Simulation summary

## GaAl3P4 in P-43m, cubic, Cr(Al), ordered alloy
r2SCAN meta-GGA results
Bader charge of the Cr atom (defect charge +1): 1.14 e
Bader charge of the Cr atom (defect charge 0): 1.13 e
Bader charge of the Cr atom (defect charge -1): 1.02 e
Bader charge of the Cr atom (defect charge -2): 0.84 e